First-principles data

We ran rev-vdW-DF2 on an ordered monolayer of the thiol C11H22S (R-SH → RS* + ½ H2, R = undec-10-enyl) on bare Ir(111) surface (remark: not checked against measurements; a thicker slab probably binds a little more strongly; a small difference, which magnifies errors) and found that its reaction energy per additional molecule as coverage goes from 3.93 to 4.49 nm⁻² (negative if favourable) is -2.3 eV and its reaction energy per additional molecule as coverage goes from 4.49 to 5.24 nm⁻² (negative if favourable) is -1.2 eV.
We ran BEEF-vdW on rev-vdW-DF2 geometries on an ordered monolayer of the alkyne C8H6 (R-C≡CH → RCC* + ½ H2, R = phenyl) on bare Ag(111) surface (remark: not checked against measurements; a small difference, which magnifies errors) and found that its reaction energy per additional molecule as coverage goes from 3.47 to 3.97 nm⁻² (negative if favourable) is -0.2 eV and its reaction energy per additional molecule as coverage goes from 3.97 to 4.63 nm⁻² (negative if favourable) is -0.5 eV.
We ran rev-vdW-DF2 on an ordered monolayer of the amine C6H7N (R-NH2 → RNH2*, R = phenyl) on adsorbate-free rutile-type TiO2(110) (remark: not checked against measurements; sensitive to the slab's thickness; a small difference, which magnifies errors) and found that its reaction energy per additional molecule as coverage goes from 2.61 to 3.49 nm⁻² (negative if favourable) is -0.9 eV.
When an ordered monolayer of the carboxylic acid C9H18O2 (R-COOH → RCOO* + H*, R = octyl, H* on a surface anion) on hexagonal La2O3, clean (0001) surface is calculated with r²SCAN+rVV10 on rev-vdW-DF2 geometries (remark: not checked against measurements; a small difference, which magnifies errors; at one density or more, includes a rearrangement of the surface), the reaction energy per additional molecule as coverage goes from 2.99 to 3.74 nm⁻² (negative if favourable) is -3.4 eV and the reaction energy per additional molecule as coverage goes from 3.74 to 4.99 nm⁻² (negative if favourable) is -1.7 eV.
When an ordered monolayer of the carboxylic acid C5H10O2 (R-COOH → RCOO* + ½ H2, R = butyl) on clean (110) facet of NiAl is calculated with optB88-vdW on rev-vdW-DF2 geometries (remark: not checked against measurements; a small difference, which magnifies errors), the reaction energy per additional molecule as coverage goes from 3.46 to 4.33 nm⁻² (negative if favourable) is -2.2 eV.
When an ordered monolayer of the phosphonic acid C8H19O3P (R-PO(OH)2 → RPO3H* + ½ H2, R = octyl) on bare Ru(10-10) surface is calculated with BEEF-vdW on rev-vdW-DF2 geometries (remark: not checked against measurements; a small difference, which magnifies errors), the reaction energy per additional molecule as coverage goes from 3.49 to 4.36 nm⁻² (negative if favourable) is -3.1 eV.
When an ordered monolayer of the carboxylic acid C7H5F9O2 (R-COOH → RCOO* + H*, R = 1H,1H,2H,2H-perfluorohexyl, H* on a surface anion) on adsorbate-free rutile-type SnO2(110) is calculated with r²SCAN+rVV10 on rev-vdW-DF2 geometries (remark: not checked against measurements; sensitive to the slab's thickness; a small difference, which magnifies errors), the reaction energy per additional molecule as coverage goes from 1.86 to 2.33 nm⁻² (negative if favourable) is -3.2 eV and the reaction energy per additional molecule as coverage goes from 2.33 to 3.11 nm⁻² (negative if favourable) is -2.2 eV.
When an ordered monolayer of the thiol C8H18S (R-SH → RS* + H*, R = octyl, H* on a surface anion) on bare tetragonal SrTiO3(001), SrO-ended is calculated with r²SCAN+rVV10 on rev-vdW-DF2 geometries (remark: not checked against measurements; a small difference, which magnifies errors; at one density or more, protons moved, so the layer isn't quite the equation's product), the reaction energy per additional molecule as coverage goes from 3.30 to 4.95 nm⁻² (negative if favourable) is -1.5 eV.
When an ordered monolayer of the thiol C11H22S (R-SH → RS* + H*, R = undec-10-enyl, H* on a surface anion) on wurtzite ZnO, clean (10-10) surface is calculated with optB88-vdW on rev-vdW-DF2 geometries (remark: not checked against measurements; a small difference, which magnifies errors), the reaction energy per additional molecule as coverage goes from 2.98 to 3.98 nm⁻² (negative if favourable) is -2.9 eV and the reaction energy per additional molecule as coverage goes from 3.98 to 4.47 nm⁻² (negative if favourable) is -2.2 eV.
When an ordered monolayer of the phosphonic acid C4H11O3P (R-PO(OH)2 → RPO3H* + ½ H2, R = butyl) on bare Ta(110) surface is calculated with BEEF-vdW on rev-vdW-DF2 geometries (remark: not checked against measurements; a small difference, which magnifies errors), the reaction energy per additional molecule as coverage goes from 4.35 to 5.21 nm⁻² (negative if favourable) is -0.9 eV.